{"compound": "a-InGaZnO4 obtained at a quenching rate of 3 K ps⁻¹", "system": "Ga atom (bonded to 5 O; 3.42 Å from the defect) at an O vacancy (charge 0; the missing O was bonded to 1 In, 1 Ga and 2 Zn; nearest metals Zn at 1.7 Å, Ga at 1.8 Å, Zn at 2.3 Å, In at 2.4 Å and Zn at 2.9 Å)", "method": "HSE06 on r2SCAN geometries", "remark": "such values missed their lab check; a learned potential made the glass", "⁷¹Ga quadrupole coupling constant (C_Q) [MHz]": -5.6}
{"compound": "amorphous InGaZnO_x (In/Ga/Zn molar ratio 4/2/3)", "system": "Ga atom (bonded to 5 O; to 4 O without the defect; 3.50 Å from the defect) at an O vacancy (charge +2; the missing O was bonded to 4 In; nearest metals In at 2.3 Å, In at 2.3 Å, In at 2.6 Å, In at 2.6 Å and In at 3.3 Å)", "method": "HSE06 on r2SCAN geometries", "remark": "such values missed their lab check; a learned potential made the glass", "⁷¹Ga quadrupole coupling constant (C_Q) [MHz]": -24.5}
{"compound": "amorphous Ga2O3", "system": "Ga atom (bonded to 4 O; 2.77 Å from the defect) at interstitial H (charge +1; as a hydroxyl; nearest metals Ga at 2.5 Å, Ga at 2.7 Å, Ga at 2.8 Å, Ga at 2.8 Å and Ga at 2.8 Å)", "method": "HSE06 on r2SCAN geometries", "remark": "such values missed their lab check; a learned potential made the glass", "⁷¹Ga quadrupole coupling constant (C_Q) [MHz]": 26.3}
{"compound": "a-GaZnO (Ga:Zn = 5:1)", "system": "Ga atom (bonded to 4 O; 3.77 Å from the defect) at an O vacancy holding one H (charge -1; as H on metal; the missing O was bonded to 2 Ga and 2 Zn; nearest metals Ga at 1.4 Å, Ga at 1.7 Å, Ga at 2.1 Å, Ga at 3.0 Å and Ga at 3.6 Å)", "method": "r2SCAN", "remark": "such values missed their lab check; a learned potential made the glass; metals trap two of the electrons, and in HSE06 such forms are almost never as stable as charge +1", "⁷¹Ga quadrupole coupling constant (C_Q) [MHz]": 14.6, "asymmetry ηQ of the quadrupole coupling tensor": 0.38}
{"compound": "amorphous InGaZnO_x (In/Ga/Zn molar ratio 1/1/2)", "system": "Ga atom (bonded to 5 O at 1.83 to 2.25 Å), melt-quench model no. 3, without defects", "method": "HSE06 on r2SCAN geometries", "remark": "such values missed their lab check; a learned potential made the glass", "⁷¹Ga quadrupole coupling constant (C_Q) [MHz]": 27.2}
{"compound": "amorphous InGaZnO_x (In/Ga/Zn molar ratio 2/3/1)", "system": "Ga atom (bonded to 4 O at 1.83 to 1.87 Å), melt-quench model no. 2, without defects", "method": "HSE06 on r2SCAN geometries", "remark": "such values missed their lab check; a learned potential made the glass", "⁷¹Ga quadrupole coupling constant (C_Q) [MHz]": 8.1}
{"compound": "a-InGaO (In:Ga = 1:2)", "system": "Ga atom (bonded to 4 O; 3.74 Å from the defect) at an O vacancy (charge +2; the missing O was bonded to 4 In; nearest metals In at 2.0 Å, In at 2.2 Å, In at 2.5 Å, Ga at 3.2 Å and In at 3.5 Å)", "method": "LAK on r2SCAN geometries", "remark": "such values missed their lab check; a learned potential made the glass; includes a lasting rearrangement of the glass", "⁷¹Ga quadrupole coupling constant (C_Q) [MHz]": 17.1}
{"compound": "amorphous InGaZnO_x (In/Ga/Zn molar ratio 1/3/2)", "system": "Ga atom (bonded to 4 O at 1.83 to 1.88 Å), melt-quench model no. 3, without defects", "method": "r2SCAN with semicore states", "remark": "such values missed their lab check; a learned potential made the glass", "⁷¹Ga quadrupole coupling constant (C_Q) [MHz]": 22.1}
{"compound": "amorphous InGaZnO_x (In/Ga/Zn molar ratio 2/1/1)", "system": "Ga atom (bonded to 4 O at 1.80 to 1.91 Å) (the lower in coupling of 2 such), melt-quench model no. 1, without defects", "method": "r2SCAN with semicore states", "remark": "such values missed their lab check; a learned potential made the glass", "⁷¹Ga quadrupole coupling constant (C_Q) [MHz]": 17.5}
{"compound": "amorphous InGaZnO_x (In/Ga/Zn molar ratio 1/3/6)", "system": "Ga atom (bonded to 4 O at 1.82 to 1.86 Å), melt-quench model no. 2, without defects", "method": "r2SCAN", "remark": "such values missed their lab check; a learned potential made the glass", "⁷¹Ga quadrupole coupling constant (C_Q) [MHz]": 11.6, "asymmetry ηQ of the quadrupole coupling tensor": 0.51}
{"compound": "a-GaZnO (Ga:Zn = 1:1)", "system": "Ga atom (bonded to 4 O; 3.11 Å from the defect) at interstitial H (charge -1; as H on metal; nearest metals Zn at 1.6 Å, Ga at 2.6 Å, Zn at 2.6 Å, Zn at 3.0 Å and Ga at 3.1 Å)", "method": "HSE06 on r2SCAN geometries", "remark": "such values missed their lab check; a learned potential made the glass; usually not the lowest form at this charge; the sign means little, as η is near 1", "⁷¹Ga quadrupole coupling constant (C_Q) [MHz]": 20.3}
{"compound": "amorphous InGaZnO_x (In/Ga/Zn molar ratio 10/1/1)", "system": "Ga atom (bonded to 4 O; 3.53 Å from the defect) at an O vacancy holding one H (charge +1; as H on metal; the missing O was bonded to 2 In, 1 Ga and 1 Zn; nearest metals In at 2.1 Å, Zn at 2.2 Å, In at 2.2 Å, Ga at 2.4 Å and In at 3.6 Å)", "method": "LAK on r2SCAN geometries", "remark": "such values missed their lab check; a learned potential made the glass", "⁷¹Ga quadrupole coupling constant (C_Q) [MHz]": -15.8}
{"compound": "amorphous InGaZnO_x (In/Ga/Zn molar ratio 3/1/2)", "system": "Ga atom (bonded to 4 O; 3.82 Å from the defect) at an O vacancy (charge 0; the missing O was bonded to 1 In and 3 Zn; nearest metals In at 1.7 Å, Zn at 2.0 Å, Zn at 2.3 Å, Zn at 2.5 Å and Zn at 3.4 Å)", "method": "r2SCAN", "remark": "such values missed their lab check; a learned potential made the glass; it may ionize in a larger cell", "⁷¹Ga quadrupole coupling constant (C_Q) [MHz]": 15.4, "asymmetry ηQ of the quadrupole coupling tensor": 0.42}
{"compound": "amorphous In-Ga oxide (In:Ga = 3:1)", "system": "Ga atom (bonded to 4 O; 3.65 Å from the defect) at interstitial H (charge -1; as H on metal; nearest metals In at 1.8 Å, In at 2.0 Å, Ga at 2.4 Å, In at 2.9 Å and In at 3.5 Å)", "method": "HSE06 on r2SCAN geometries", "remark": "such values missed their lab check; a learned potential made the glass; usually not the lowest form at this charge; includes a lasting rearrangement of the glass", "⁷¹Ga quadrupole coupling constant (C_Q) [MHz]": 22.5}
{"compound": "amorphous In-Ga-Zn oxide (In:Ga:Zn = 1:4:1)", "system": "Ga atom (bonded to 6 O; 3.43 Å from the defect) at interstitial H (charge -1; as a hydroxyl; nearest metals Ga at 2.4 Å, In at 2.4 Å, Ga at 2.6 Å, Ga at 2.7 Å and Ga at 3.3 Å)", "method": "HSE06 on r2SCAN geometries", "remark": "such values missed their lab check; a learned potential made the glass; metals trap two of the electrons, and in HSE06 such forms are almost never as stable as charge +1; includes a lasting rearrangement of the glass", "⁷¹Ga quadrupole coupling constant (C_Q) [MHz]": 14.5}
{"compound": "amorphous In-Ga-Zn oxide (In:Ga:Zn = 1:2:1)", "system": "Ga atom (bonded to 4 O; 1.99 Å from the defect) at an O vacancy (charge +2; the missing O was bonded to 2 In and 1 Ga; nearest metals Ga at 2.0 Å, In at 2.0 Å, In at 2.9 Å, In at 3.4 Å and Ga at 3.5 Å)", "method": "LAK on r2SCAN geometries", "remark": "such values missed their lab check; a learned potential made the glass; includes a lasting rearrangement of the glass", "⁷¹Ga quadrupole coupling constant (C_Q) [MHz]": -7.2}
{"compound": "amorphous InGaZnO_x (In/Ga/Zn molar ratio 2/2/1)", "system": "Ga atom (bonded to 5 O at 1.88 to 2.22 Å), melt-quench model no. 3, without defects", "method": "r2SCAN with semicore states", "remark": "such values missed their lab check; a learned potential made the glass", "⁷¹Ga quadrupole coupling constant (C_Q) [MHz]": -29.3}
{"compound": "a-GaZnO (Ga:Zn = 2:1)", "system": "Ga atom (bonded to 5 O; 3.55 Å from the defect) at interstitial H (charge -1; as a hydroxyl; nearest metals Zn at 2.4 Å, Zn at 2.5 Å, Zn at 2.6 Å, Zn at 2.8 Å and Ga at 2.8 Å)", "method": "r2SCAN", "remark": "such values missed their lab check; a learned potential made the glass; metals trap two of the electrons, and in HSE06 such forms are almost never as stable as charge +1; includes a lasting rearrangement of the glass", "⁷¹Ga quadrupole coupling constant (C_Q) [MHz]": -16.7, "asymmetry ηQ of the quadrupole coupling tensor": 0.74}
{"compound": "a-InGaO (In:Ga = 1:5)", "system": "Ga atom (with a share of the trapped electrons; neighbours O at 1.91, 1.92 and 1.96 Å; nearest metal Ga at 2.57 Å; 1.44 Å from the defect) at an O vacancy (charge 0; the missing O was bonded to 3 Ga; nearest metals Ga at 1.4 Å, Ga at 1.5 Å, Ga at 2.3 Å, Ga at 2.7 Å and Ga at 3.4 Å)", "method": "r2SCAN", "remark": "such values missed their lab check; a learned potential made the glass; includes a lasting rearrangement of the glass; the sign means little, as η is near 1", "⁷¹Ga quadrupole coupling constant (C_Q) [MHz]": -16.3, "asymmetry ηQ of the quadrupole coupling tensor": 0.90}
{"compound": "amorphous InGaZnO_x (In/Ga/Zn molar ratio 3/2/1)", "system": "Ga atom (bonded to 4 O at 1.81 to 1.89 Å), melt-quench model no. 1, without defects", "method": "r2SCAN", "remark": "such values missed their lab check; a learned potential made the glass", "⁷¹Ga quadrupole coupling constant (C_Q) [MHz]": -14.2, "asymmetry ηQ of the quadrupole coupling tensor": 0.45}
{"compound": "amorphous In-Ga oxide (In:Ga = 1:1)", "system": "Ga atom (neighbours O at 1.82, 1.84, 1.90 and 1.91 Å; nearest metal In at 3.17 Å; 2.36 Å from the defect) at interstitial H (charge +1; as a hydroxyl; nearest metals Ga at 2.4 Å, In at 2.7 Å, Ga at 3.0 Å, Ga at 3.0 Å and In at 3.1 Å)", "method": "LAK on r2SCAN geometries", "remark": "such values missed their lab check; a learned potential made the glass", "⁷¹Ga quadrupole coupling constant (C_Q) [MHz]": -24.0, "asymmetry ηQ of the quadrupole coupling tensor": 0.20}